Calculated properties

Within LDA, Se (P3121) is found to have a softest optical mode frequency at q = 0 (negative if unstable) of 136.5 cm-1.
Within CHGNet 0.3.0 (machine-learned potential), VWO5 (I4mm) is found to have a softest optical mode frequency at q = 0 (negative if unstable) of -215.8 cm-1.
white tin (Sn) (-0.8% uniaxial strain along [110]) was studied in PBEsol, where its softest optical mode frequency at q = 0 (negative if unstable) equals 49.13 cm-1.
Au1 In2 Ni3 (P-6m2, #187) was studied in MACE-MPA-0 (machine-learned potential), where its softest optical mode frequency at q = 0 (negative if unstable) equals 55.97 cm-1.